DFT results

* gas-phase dissociative ionization e⁻ + RhCp(N2) → RhCp⁺ + N2 + 2 e⁻: r²SCAN-D4//ωB97X-D3(BJ) (remark: not checked against measurements; a ground state's spin is unsure) thermodynamic threshold (T = 0 K) 7.70 eV
* two-atom system of uncharged V and Cd in free space, lowest-energy electronic solution found, vs. two non-interacting atoms: scalar-relativistic PBE0 (remark: not checked against measurements) two-body interaction energy at 0.6 Å separation 1022.5 eV, two-body interaction energy at 0.7 Å separation 575.5 eV, two-body interaction energy at 0.8 Å separation 342.3 eV, two-body interaction energy at 0.9 Å separation 214.2 eV, two-body interaction energy at 1 Å separation 138.8 eV, two-body interaction energy at 1.1 Å separation 92.04 eV
* reaction RhCp(CO)2(g) + 5/2 N2O(g) → Rh(s) + 3/4 CpH(g) + CO2(g) + 9/4 CO(g) + 5/2 N2(g) + 1/4 H2O(g): optB88-vdW//rev-vdW-DF2 (remark: this method missed its lab check, putting depositions too far uphill) reaction energy from total electronic energies -4.57 eV, reaction Gibbs energy at 200 °C with all gaseous species at partial pressures of 1 bar -7.06 eV, reaction Gibbs energy at 300 °C with all gaseous species at partial pressures of 1 bar -7.53 eV, reaction Gibbs energy at 400 °C with all gaseous species at partial pressures of 1 bar -8.00 eV
* amorphous In-Ga-Zn-O (In:Ga:Zn = 10:1:1), O atom (bonded to 3 In and 1 Ga; 3.12 Å from the defect) at an O vacancy holding one H (charge -1; as H on metal; the missing O was bonded to 2 In and 1 Ga; nearest metals Ga at 2.0 Å, In at 2.7 Å, In at 3.0 Å, In at 3.1 Å and In at 3.4 Å): LAK on r²SCAN geometries (remark: such values missed their lab check; a learned potential made the glass; it may ionize in a larger cell; metals trap two of the electrons, and in HSE06 such forms are almost never as stable as charge +1; includes a lasting rearrangement of the glass) ¹⁷O quadrupolar coupling constant C_Q 3.50 MHz
* reaction Ru(CH2CHCHCH2)(PhEt)* → Ru(CH2CHCHCH2)* + PhEt* on Ru(10-11), PhEt: ethylbenzene: optB88-vdW//rev-vdW-DF2 (remark: the same calculation in rev-vdW-DF2 missed its lab check; the barrier may be too low, as DFT didn't follow the whole path; the barrier may be far too high, as the path may not begin at the reactant's lowest pose) activation barrier relative to the adsorbed reactant 0.46 eV, TS energy vs. gas-phase reactant -4.39 eV
* hydroxylated monoclinic HfO2(-111), with 2.3 terminal OH and 2.3 bridging OH per nm², surface O atom (bonded to 2 Hf, and to Hf of the adsorbate; accepting an H bond from O; 0.7 Å below the adsorbate-free surface's top heavy atom) beside reacted HfCl4 (split into Cl3Hf (on Hf and O) and Cl (on Hf)), coverage 0.76 per nm²: PBEsol ΔSCF on r²SCAN+rVV10 geometries (remark: its lab check passed, but had no case like this; other products may be lower) BE(O 1s) relative to E_vac of the surface prior to adsorption (single-line experimental calibration) 535.68 eV, O 1s chemical shift referenced to the substrate's own O 1s line 0.33 eV
* rutile TiO2 with 2 Ti replaced by Y and 1 oxygen vacancy in a supercell of 8 formula units, min-energy config. found, (001) film, +2% biaxial strain, SG Imm2: DD-PBE0 on r²SCAN+rVV10 geometries (remark: not checked against measurements) theoretical E_gap 4.25 eV
* (101)-oriented α-cristobalite SiO2 with surface concentrations of 2.4 × 10¹⁴ OSi(CH3)3/cm² and 2.4 × 10¹⁴ OH/cm², C atom (in C6H10; bonded to 3 H and C; one of 2 alike) of reacted 3-hexyne (turned into C7H13 (with CH3 from the slab, on Si)), θ = 0.61 nm⁻²: HSE06 ΔSCF on r²SCAN+rVV10 geometries (remark: not checked against measurements; one of several forms of this termination; other products may be lower) core-level C 1s binding-energy shift (relative to C bonded to 3 H and C in gaseous hexyne) -1.48 eV
* gaseous NH2, name: amino radical: CCSD(T)//ωB97X-D3(BJ) (remark: not checked against measurements) vertical IE 12.04 eV, EA (vertical) 0.71 eV, adiabatic electron affinity 0.72 eV, anion vertical electron detachment energy (VEDE) 0.71 eV
* 2H-WSe2, hydrogen in an interstitial position adjacent to a selenium-site vacancy, 2H polytype, at the measured lattice, charge +1, C3v symmetry, local vibrational mode: the highest of 2: RPBE harmonic wavenumber 1018 cm⁻¹
* diamond cubic Si, iron substitutional, charge +1, spin 3/2, about Cs symmetry, nucleus: Si with 4 Si at 2.36 to 2.37 Å, 5.98 Å from the atom with the most spin, mean of 2 alike: r²SCAN on HSE06 geometries (remark: not fully relaxed; another electronic state than HSE06's; may be spin-contaminated; sensitive to the k-mesh; the isotropic part lacks core polarization) isotropic hyperfine interaction with the ²⁹Si nucleus -0.95 MHz, anisotropic ²⁹Si hyperfine constant b (A∥ = a + 2b) 0.29 MHz
* a free-standing (100) film of 6 cation layers cut from θ (C2/m) Al2O3, indexed on a 11.8 × 2.9 × 5.6 Å cell, 2×1 cell, with 5 H2O taken up on each face per 33 Å² cell: PBEsol on r²SCAN+rVV10 geometries (remark: the same calculation in r2SCAN+rVV10 missed its lab check) γ_surf (mean of both faces, relative to the crystal and free H2O at 0 K) -1.14 J/m², binding energy per adsorbed H2O relative to the pristine film (negative for favorable binding) -0.761 eV
* Al1 Mg1 Si1 in Pnma, r²SCAN meta-GGA geometry, axes labelled c, a, b from longest to shortest: GGA-PBEsol resistivity–mean free path product for transport along a, constant-λ approximation 31.3 ×10⁻¹⁶ Ω m², resistivity–mean free path product for transport along b, constant-λ approximation 9.83 ×10⁻¹⁶ Ω m², ρλ along the c axis at constant λ 12.4 ×10⁻¹⁶ Ω m², ρλ product (constant mean free path, from the direction-averaged conductivity) 14.0 ×10⁻¹⁶ Ω m²
* SiOH(a) → OH(a) + Si(a) on the Mo(110) facet: harmonic transition-state theory on RPBE//rev-vdW-DF2 base-10 logarithm of the forward reaction rate constant in s⁻¹ at 200 °C 0.4, base-10 logarithm of the forward reaction rate constant in s⁻¹ at 300 °C 2.4, base-10 logarithm of the forward reaction rate constant in s⁻¹ at 400 °C 3.8, log10 of the reverse reaction rate per site in s⁻¹ at unit coverages and 300 °C 4.0
* wurtzite AlN in P63mc, Ge on Al's site next to interstitial H, charge 0, atom: Al with 1 H at 1.80 Å and 4 N at 1.90 to 1.95 Å, 1.8 Å from the defect: r²SCAN ΔSCF (remark: such values missed their lab check, which had only other elements) Al 2p core-level shift relative to the perfect crystal -0.03 eV, initial-state Al 2p binding-energy shift with respect to the pristine crystal 0.06 eV, final-state relaxation contribution to the Al 2p BE shift from the perfect-lattice value -0.09 eV
* isolated slab with 6 metal-atom layers built from bulk ferroelectric Pca21 ZrO2 in the (011) orientation, polar direction c, 38 Å² surface cell with 1 F⁻ attached to the positive face and 1 O exchanged for F on the negative face: r²SCAN+rVV10 (remark: not checked against measurements) γ_surf (mean of both faces, relative to the crystal and free HF and H2O at 0 K) 1.12 J/m², energy above the monoclinic bulk (space group P21/c), with HF and H2O referenced to the free molecules at 0 K 477.3 meV per cation, energy of the parent bulk crystal relative to the bulk monoclinic (P21/c) phase 34.8 meV per cation, vacuum level step across the film (positive-polarization side minus negative-polarization side) 1.86 eV
* gas-phase electron-impact dissociative ionization AlCl2(OSiH3) + e⁻ → SiH3O⁺ (rearranged) + AlCl2 + 2e⁻: ωB97M-V//ωB97X-D3(BJ) (remark: not checked against measurements) thermodynamic threshold (T = 0 K) 11.84 eV
* an isolated pair of neutral F and Sn atoms, lowest electronic state found, positive if the Sn end is positive: scalar-relativistic r²SCAN dipole moment at R = 0.2 Å -1.99 D, dipole moment at R = 0.25 Å -2.50 D, dipole moment at R = 0.3 Å -2.97 D, dipole moment at R = 0.35 Å -3.68 D, dipole moment at R = 0.4 Å 1.02 D, dipole moment at R = 0.45 Å 1.58 D
* wurtzite-type AlN doped with calcium on 2.08% of the cation sites and oxygen on 2.08% of the anion sites, σ = 0, monodomain, single SQS configuration, Al47CaN47O: GGA-PBEsol (remark: not checked against measurements) stiffness matrix element C11 365 GPa, stiffness matrix element C12 136 GPa, stiffness matrix element C13 108 GPa, stiffness matrix element C33 336 GPa, stiffness matrix element C44 107 GPa
* zincblende Al0.75Sc0.25N with 4.17% Lu cation substitution, cell and ions relaxed to zero stress, single Al34Sc12Lu2N48 SQS cell: LDA (remark: not checked against measurements) a-axis lattice parameter 4.486 Å
* 4H-SiC in P63mc, Ca on C's site, on the 2b site with 4 Si neighbours at a mean 1.88 Å: r²SCAN with HSE06 band edges (remark: an unsure finite-size correction; the host's gap may be too narrow) ε(4+/3+) − E_v 0.41 eV, E_c − ε(4+/3+) 2.73 eV, ε(3+/2+) − E_v 1.06 eV, E_c − ε(3+/2+) 2.08 eV
* atomic Cl adsorbed on Si-terminated C54-TiSi2(111): detailed balance with unit sticking on RPBE//rev-vdW-DF2 (remark: the same calculation in rev-vdW-DF2 missed its lab check on binding energies) desorption rate constant at 200 °C, log10(k/s⁻¹) -16.0, desorption rate constant at 300 °C, log10(k/s⁻¹) -10.8, desorption rate constant at 400 °C, log10(k/s⁻¹) -7.1
* threefold-coordinated N with a dangling bond (bonded to two Si and one Ga) near Si3N4/GaN interfaces on polar GaN faces, 1.5 Å into the amorphous Si3N4 from interface 1, the Ga face, (0001), of GaN against Si3N4, total charge 0, reaction: N-H → bare N + H on a nearby anion: r²SCAN + transition-state theory with a kT/h prefactor (remark: one path at one site in one model; not checked against measurements) base-10 logarithm of the zero-point-corrected forward rate in s⁻¹ at 125 °C 10.1, base-10 logarithm of the zero-point-corrected forward rate in s⁻¹ at 400 °C 11.5
* Al(Me-amd)(C2H5)2 on CoAl(110), mixed Al/Co termination, Me-amd: N,N'-dimethylacetamidinate: rev-vdW-DF2 shortest Al–Co bond length between adsorbate and surface 2.40 Å, shortest Al-Al bond length at the adsorbate/surface interface 3.01 Å, shortest N–Al bond length between adsorbate and surface 2.05 Å, shortest N–Co bond length between adsorbate and surface 2.01 Å, d(Al–C) in the adsorbate 2.02 Å, longest carbon-carbon bond length in the adsorbate 1.54 Å